{"formula": "Cs4I3Cl", "sg": "Im-3m", "xc": "LAK", "remark": "doubtful: it includes the strain energy of another functional's geometry", "CsCl–CsI mixing energy (Pm-3m endmembers as reference) [meV per atom]": 37.25}